DFT results

DFT (LDA) predicts that Li2H2OS (Pm) has a formation energy of -1.34 eV atom⁻¹.